DFT results

Compound  Space group  System  Method  Remark  Result
V₂FeGe(210) surface  #131  -  DFT-r2SCAN  -  E_surf 2.19 J m⁻²
Na3LiHf2S6  C2/m  (131) surface  DFT-r2SCAN  -  valence band maximum below the vacuum level 5.78 eV
PtCrSbO6  P42nm  -  r2SCAN+U  -  shear modulus of elasticity 102 GPa; Young's modulus 267 GPa
Pr₃BiO₄Br₄  #99  -  DFT-r2SCAN  4f moments left out  magnetization M 0.00 μB/atom